Calculated properties

crystal & space group & case & functional & remark & result & experimental value \\
\hline
La10PN & P2/m, no. 10 & - & DFT (PBEsol) & - & average volume per atom 31.8 Å³ per atom & - \\
scheelite-type yttrium orthovanadate & - & -1% uniaxial strain along [001] & DFT (PBEsol) & - & lowest zone-center optical phonon frequency (negative if imaginary) 150.2 cm⁻¹; ⟨ε∞⟩ 5.094; directionally averaged long-wavelength refractive index 2.257; birefringence (ne − no) -0.101 & unstrained YVO4 (tetragonal, I41/amd): refractive index 2.1 (single crystal, average index), size of the birefringence 0.23 (single crystal, at 589 nm) \\
BiIn3Se6 & Pm, no. 6 & - & HSE06+D3(BJ) & - & average volume per atom 25.2 Å³ per atom & - \\
TaVIr10 & C2/m, no. 12 & - & mBEEF & - & average volume per atom 13.8 Å³ per atom & - \\
MgS2 & Pa-3 & +2% biaxial strain in the (001) plane & G0W0+BSE & - & binding energy Eb of the lowest-energy direct exciton 0.646 eV; RI at 589 nm (incl. excitons) 2.306 & - \\
ordered HfSi0.25Ge0.75 & Pm, no. 6 & - & DFT (r2SCAN) & - & mean density of states in a window of roughly ±0.4 eV centred on EF 0.253 states/eV per atom; highest Γ-point phonon frequency of the simulation cell 347.6 cm⁻¹; excess enthalpy over a mechanical mixture of Pnma HfGe and Pnma HfSi 5.389 meV atom⁻¹ & - \\
ordered SnSi1.5Ge0.5C2 & R3m, no. 160 & at 3 GPa & PET-OMAD-S (machine-learned potential) & - & lowest zone-center optical phonon frequency (negative if imaginary) 64.37 cm⁻¹ & - \\
Y2ZnAl & P4/mmm, no. 123 & - & WC & - & mean density of states in a window of roughly ±0.2 eV centred on EF 0.621 states/eV per atom; average Fermi velocity 3.386 10⁵ m/s & - \\
InGa4AlP6 & P3m1, no. 156 & - & DFT (r2SCAN) & - & formation energy from the elements -0.51 eV/atom & - \\
ordered Sn0.125Ge0.625Si0.25 & Amm2, no. 38 & - & DFT (r2SCAN) & - & calculated band gap 0.00 eV & - \\
Sc2GaN3 & I4/mmm, no. 139 & -1% biaxial strain in the (001) plane & DFT (r2SCAN) & - & calculated band gap 0.82 eV & - \\
TiZnIn2 & P4/mmm, no. 123 & - & WC & doubtful & average Fermi velocity 5.666 10⁵ m/s & - \\
LaZr2Ir2 & I4/mmm, no. 139 & - & DFT (PBEsol) & without LO-TO splitting & top zone-centre optical mode 231 cm⁻¹ & - \\
BaPdZn2 & R-3m, no. 166 & +3.6% biaxial strain in the (0001) plane, other dimensions held & PET-OMAD-S (machine-learned potential) & - & strain-induced change in total energy 29.30 meV atom⁻¹; average in-plane normal stress (+ tensile, − compressive) 5.120 GPa & - \\
HgSe (mercuric selenide) & P4_2/mnm, no. 136 & - & vdW-DF3-opt2 & - & formation energy from the elements -0.09 eV/atom & HgSe (F-43m): formation enthalpy -43.3 kJ/mol \\
SrMg4S5 & C2/m, no. 12 & - & DFT (r2SCAN) & - & orientationally averaged effective hole mass (harmonic average) 0.554 mₑ & - \\
Ti2V2C3 & I4/mmm & - & DFT (PBEsol) & - & lowest zone-center optical phonon frequency (negative if imaginary) 224.1 cm⁻¹; phonon-induced electrical resistivity parallel to the basal plane at 300 K 30.91 uOhm cm; phonon contribution to the c-axis resistivity at 300 K 46.07 uOhm cm; electron-phonon coupling strength λ 0.635; electron MFP at 300 K 2.869 nm & - \\
ordered CdS0.25Te0.75 & R3m, no. 160 & - & DFT (PBEsol) & without LO-TO splitting & top zone-centre optical mode 264 cm⁻¹ & - \\
HfNbF6 & Fm-3m, no. 225 & - & DFT (r2SCAN) & doubtful: a missing or small moment may come from starting with too little spin, or none & mean density of states in a window of roughly ±0.2 eV centred on EF 1.351 states/eV per atom & - \\
MgAgInSn & P3m1 & - & DFT (r2SCAN) & - & calculated band gap 0.00 eV & - \\
Ti4TaCo3 & P4/mmm, no. 123 & +1.6% uniaxial strain along [110] & DFT (r2SCAN) & - & lowest zone-center optical phonon frequency (negative if imaginary) 66.43 cm⁻¹ & - \\
W4Rh & I4/m, no. 87 & - & LDA (VWN) & - & mean density of states in a window of roughly ±0.2 eV centred on EF 1.049 states/eV per atom & - \\
BaSr2NiO4 & C2/c & at 5 GPa & DFT (PBEsol) & - & lowest zone-center optical phonon frequency (negative if imaginary) 81.19 cm⁻¹ & - \\
NaIrSe2 & R-3m & - & DFT-LDA & - & average electron effective mass 0.26 mₑ & - \\
AlGaSe5 & I-4, no. 82 & - & DD-PBE0 & - & calculated band gap 2.29 eV & - \\
InAl5As3P3 & P3m1, no. 156 & -1% biaxial strain in the (0001) plane & DD-r2SCANH & - & calculated band gap 1.41 eV & - \\
Zr2MoAu & Fm-3m, no. 225 & - & BEEF-vdW & - & mean density of states in a window of roughly ±0.2 eV centred on EF 0.795 states/eV per atom; average Fermi velocity 4.168 10⁵ m/s & - \\
SrMoF6 & I4/m, no. 87 & +2% uniaxial strain along [110] & MACE-MPA-0 (machine-learned potential) & - & lowest zone-center optical phonon frequency (negative if imaginary) 26.33 cm⁻¹ & - \\
Pd3Si2 & R-3m & - & WC & - & mean density of states in a window of roughly ±0.2 eV centred on EF 0.470 states/eV per atom & - \\
Hf4RhAu & P4/mmm & - & MACE-MPA-0 (machine-learned potential) & - & average volume per atom 19.6 Å³ per atom & - \\
SrCaAuAs & F-43m, no. 216 & - & PET-OMAD-S (machine-learned potential) & - & bulk modulus 49 GPa & - \\
RbCdCl3 (rubidium cadmium chloride) & P6_3/mmc, no. 194 & +0.75% biaxial strain in the (10-10) plane & ωB97X & - & calculated band gap 9.65 eV & - \\